First-principles data

Q: What does MACE-MPA-0 (machine-learned potential) give for HfGeSi2O8 (space group Pmmm, #47) (remark: doubtful: the cell and its end members may not have kept one structure)?
A: The formation energy referenced to the Pmmm phases of GeSiO4 and HfSiO4 is 23.01 meV atom⁻¹.